We ran GFN1-xTB (tight binding) on Ir8Ni (I4/mmm) (-1% biaxial strain in the (110) plane) and found that its atomic volume is 15.0 Å³ per atom. We ran r2SCAN+rVV10 on Nb$_2$ZrS$_4$Te$_2$ (P$\bar{3}$m1) and found that its D(E) averaged from about 0.2 eV below to about 0.2 eV above E$_F$ is 0.612 states/eV per atom. We ran TM on MnRhCoSi (F-43m) (-3% biaxial strain in the (001) plane) and found that its net magnetization is 1.25 μB per atom. When Al$_2$TeS$_4$ (C2/m) (+1.5% [010]/[100] shear strain) is calculated with HSE06+D3, the computed band-gap energy is 2.48 eV.